MnBi₂Se₄, free-standing 2D crystal / PBE / ionization potential (IP): 5.11 eV